Crystal, Symmetry, System, Theory, Remark, Result
amorphous In-Ga-Zn-O (In:Ga:Zn = 3:2:1), -, "Ga atom (with a share of the trapped electrons; neighbours O at 1.85, 1.90 and 1.91 Å; nearest metal Ga at 2.38 Å; 1.56 Å from the defect) at an O vacancy holding one H (charge -1; as H on metal; the missing O was bonded to 2 In and 2 Ga; nearest metals Ga at 1.6 Å, Ga at 1.7 Å, In at 2.5 Å, In at 2.9 Å and In at 3.5 Å)", r2SCAN ΔSCF, "not checked against measurements; a learned potential made the glass; metals trap two of the electrons, and in HSE06 such forms are almost never as stable as charge +1; includes a lasting rearrangement of the glass; without the cell's charged background, about 0.2 eV higher per unit of positive charge", core-level Ga 2p binding-energy shift (relative to its element's mean in the defect-free film) -0.57 eV
amorphous In-Ga-Zn-O (In:Ga:Zn = 10:1:1), -, "O atom (of a hydroxyl; neighbours In at 2.25 Å (which has 6 O), In at 2.27 Å (6 O), In at 2.28 Å (6 O); H at 0.983 Å; 0.98 Å from the defect) at interstitial H (charge +1; as a hydroxyl; nearest metals In at 2.8 Å, In at 2.9 Å, In at 2.9 Å, In at 3.0 Å and In at 3.0 Å), 1 eV broadening applied, energy calibrant: measured ZnO peak", r2SCAN with half a core hole, not checked against measurements; a learned potential made the glass; includes a lasting rearrangement of the glass, peak cross-section of the O K-edge absorption (1st of 3 peaks) 0.80 Mb; peak cross-section of the O K-edge absorption (2nd of 3 peaks) 1.19 Mb; peak cross-section of the O K-edge absorption (3rd of 3 peaks) 0.75 Mb
(10-14) MnCl2, -, "reaction Mn(PEt3)2* + 2 Cl* → Mn vacancy + MnCl2(PEt3)2(g) at a top Mn atom (originally bonded to 5 Cl), 1.58 nm² slab cell", RPBE//r2SCAN+rVV10, not checked against measurements; a state may be metastable, desorption energy of the etch product -0.57 eV
the gas-phase protolysis Ta(CH3O)2F3 + CH3OH → Ta(CH3O)3F2 + HF, -, -, CCSD(T)//ωB97X-D3(BJ), the same calculation in ωB97M-V missed its lab check on transition metals' reaction enthalpies, reaction enthalpy at 298 K 20.7 kJ/mol
baddeleyite (zirconia), -, "substitutional osmium impurity at the zirconium site, charge +3, spin 1/2, about C1 symmetry, nucleus: Zr with 7 O at 2.04 to 2.30 Å, 3.48 Å from the atom with the most spin", DD-PBE0 on HSE06 geometries, hardly checked against measurements for such a metal; the isotropic part is numerically unsure by about 3 MHz; the isotropic part lacks core polarization, isotropic ⁹¹Zr hyperfine coupling a -12.0 MHz
one extra Ge atom in phosphosilicate glass whose P:Si atomic ratio is 1:8, -, "+1 charge state, Fermi level at the middle of the gap, averaged over supercells using the most stable site in each", DD-PBE0 on r2SCAN geometries, not checked against measurements; the glass is a bond-switching model; the glass settled further in some cells, solution energy (against a free Ge atom) -1.70 eV
bare molybdenum (110) substrate, -, "band of the bend of CH bonded to two C and Mo (mixed with the bend of CH bonded to two C and two Mo; the 2nd highest in wavenumber of 6 such; one mode per cell) at the reacting site after the step aniline → NHPh* + H* (aniline dissociates at a bond to H), 1.1 nm² per periodic cell", rev-vdW-DF2, such values missed their lab check in r2SCAN+rVV10; the product may have lower forms, harmonic wavenumber 1228 cm-1
SiHI2 adsorbed on Ni-terminated δ-Ni2Si(100) (axes b < a < c) precovered with 15.3 Si per nm², -, 1.05 nm² cell, RPBE//rev-vdW-DF2, the same calculation in rev-vdW-DF2 missed its lab check on clean surfaces, "formation energy (against HI(g), SiH4(g) and H2(g)) -1.41 eV"
3C-silicon carbide, "F-43m, No. 216", "substitutional scandium impurity at the silicon site, 3C polytype, charge 0, spin 1/2, about C3v symmetry, nucleus: C with 4 Si at 1.88 to 1.89 Å, 2.82 Å from the atom with the most spin, mean of 3 alike", PBEsol on HSE06 geometries, -, isotropic ¹³C hyperfine coupling a 6.29 MHz; axial ¹³C hyperfine coupling b (A∥ = a + 2b) 6.23 MHz; net spin on the atom (in its Voronoi cell) 0.057 electrons
Al(C2H5)2I/Al3Ti(110) (Al-terminated), -, -, optB88-vdW//rev-vdW-DF2, "the same calculation in rev-vdW-DF2 missed its lab check on binding energies; some starts fell apart, so it may be short-lived", harmonic free energy of adsorption at 10 Pa (200 °C) -0.03 eV; harmonic free energy of adsorption at 10 Pa (300 °C) 0.25 eV
fully H-covered Si(110) (one terminal H per top Si), -, "Si atom (in SiH3; bonded to 3 H, and to Si of the surface) of the adsorbed product of the step Si-H* + SiH3(NiPr2) → Si-SiH3* + HNiPr2, adsorption density 0.80 nm⁻²", r2SCAN ΔSCF on r2SCAN+rVV10 geometries, "its lab check passed, but had no case like this; the product may have lower forms", "core-level Si 2p3/2 binding energy (from the vacuum level of the adsorbate-free surface, calibrated to one measured line) 104.73 eV; core-level Si 2p3/2 binding-energy shift (relative to the substrate's own line) 0.85 eV; initial-state part of the Si 2p3/2 shift (relative to the substrate's own line) -0.23 eV; final-state (screening) part of the Si 2p3/2 shift (relative to the substrate's own line) 1.08 eV"
"indium zinc oxide (amorphous, 1 In per 5 Zn)", -, "12 In atoms, quenched structure 5, no defects", r2SCAN meta-GGA, not checked against measurements; a learned potential made the glass, "mean initial-state In 1s binding-energy shift (of the 3 bonded to 5 O, relative to the mean of all) 0.13 eV; mean initial-state In 1s binding-energy shift (of the 7 bonded to 6 O, relative to the mean of all) -0.16 eV"
CdTe (F-43m) with Br on 6.25% of the Te sites (9.0×10²⁰ cm⁻³), -, "periodic array of neutral dopants, at the undoped r2SCAN+rVV10 lattice, no spin-orbit coupling", TASK on r2SCAN geometries, the same calculation in HSE06 missed its lab check; the sampled k-points may miss some valleys, optical effective mass of the electrons 0.424 m_e; unscreened plasma energy 1.71 eV
pristine GaN(10-10), -, "F atom (bonded to Si, and to Ga of the surface; F-Si 1.92 Å, F-surface Ga 1.92 Å) of intact adsorbed SiF4, adsorption density 1.01 nm⁻²", r2SCAN+rVV10, "partly dissociated, with a bond stretched by over 18%", height above the adsorbate-free surface's top heavy atom 1.8 Å
germanium-I, -, "vacancy-arsenic pair (v_Ge–As_Ge), at the measured lattice, charge -1, atom: Ge with 3 Ge at 2.50 to 2.51 Å, 2.0 Å from the defect", PBEsol ΔSCF on r2SCAN geometries, such values missed their lab check; the ground state's spin is unsure; one k-point can split like atoms by about 0.3 eV, core-level Ge 2p binding-energy shift (relative to the perfect crystal) -0.82 eV
aqueous-phase hydrolysis of the Ge-O linkage by water in the Ge(OH)3-OGe(OH)3 cluster representing GeO2, -, "+6 explicit H2O, pure H2O, associative", LC-ωPBE-D3(BJ)/SMD//B3LYP-D4, this method missed its lab check, "Gibbs energy barrier at 25 °C (largest rise from the reactants or any minimum reached first) 40.9 kJ/mol; log10 of the Eyring rate per bond in s⁻¹ (25 °C, in pure water) 5.6"
exit-channel complex of the gas-phase WH2(O)F2 + AlH3 → WH3(O)F + AlH2F ligand exchange, -, singlet state, PBE0-D3(BJ)//ωB97X-D3(BJ) (ωB97X-V for some structures), not checked against measurements, enthalpy at 298 K relative to the separated reactants -239.3 kJ/mol
"AbC BcA-stacked ZrSSe/ZrSe2 heterobilayer with ZrSSe on top, ordered S-Zr-Se from the bottom", -, "stacking written from the bottom layer up, anion sites capitalized, lattice mismatch fully accommodated by strain", optB86b-vdW, not checked against measurements; sensitive to the choice of valence shells, energy relative to AbC AbC stacking 31.19 meV per unit cell; interlayer spacing between the facing atomic planes 3.111 Å
cubic nickel, "Fm-3m, No. 225", "unsupported (111) film with a thickness of 0.2 nm, made, 1 atom thick, at 300 K, current in the [1-21] direction", RPBE on rescaled PBEsol geometries, not checked against measurements, ballistic conductance per width 6.88 G₀/nm; ballistic conductance per cross-sectional area 2.60 ×10¹⁵ S/m²; ratio to the bulk's ballistic conductance per area 1.50; ratio to the bulk's conductivity (at the same constant relaxation time) 2.09; share of the ballistic conductance in the majority spin channel 22 %
CH2CC* → CHCC* + H* on the Al-terminated NiAl(100) surface, -, -, optB88-vdW//rev-vdW-DF2, the same calculation in rev-vdW-DF2 missed its lab check, activation barrier from the adsorbed reactant 1.40 eV
"MFM capacitor at V = 0 (film: Pca21 Hf0.5Zr0.5O2 (001), both electrodes: Mo (110))", -, "8 cation planes thick, ordered alloy, bcc Mo strained to fit the film, abrupt single-domain model, polarization counted from cubic fluorite, with Mo in place of all the outermost cations and 1 O added for each outermost cation at its top interface, at the bottom electrode", r2SCAN+rVV10, this method missed its lab check; sensitive to spin; includes any change in the interface's bonding, change in the electron barrier on polarization switching (pointing away from the electrode minus toward it) 0.22 eV; effective screening length 0.020 Å
interstitial O near the interface of amorphous HfO2 on amorphous Al2O3, -, "1.7 Å into the amorphous Al2O3 from interface 1, bonded to 2 Al + 1 Hf at charge +2, bonded to 3 Al at charge -2", r2SCAN meta-GGA, one site in one model; includes a wider rearrangement of the stack; its depth differs with its charge; the same calculation in HSE06 missed its lab check, effective correlation energy U (charge -1) -0.39 eV
reaction Ti(N(CH3)2)2Cl2* + H* → Ti(N(CH3)2)Cl2* + HN(CH3)2* on Al-terminated γ-TiAl(110) precovered with 6.6 H per nm², -, slab cell with a surface area of 1.37 nm², rev-vdW-DF2, "the layer has a lower arrangement that the search missed; the layer rearranges into a lower form than its reference; the barrier may be too low, as DFT didn't follow the whole path; DFT didn't follow the whole path", Ti-N distance in the transition state (breaking bond) 2.42 Å; N-H distance in the transition state (forming bond) 1.41 Å; magnitude of the transition state's imaginary frequency (rigid slab) 1253 cm-1; net Bader charge on the adsorbate in the transition state -1.92 e; zero-point correction to the forward barrier -0.05 eV
InGaZnO4 (R3m) with Re on 11.1% of the Ga sites (1.4×10²¹ cm⁻³), -, "crystal with Ga and Zn in separate layers, periodic array of neutral dopants, at the undoped r2SCAN lattice, site symmetry m, no spin-orbit coupling", HSE06 on r2SCAN geometries, not checked against measurements, calculated band gap of the undoped host 2.995 eV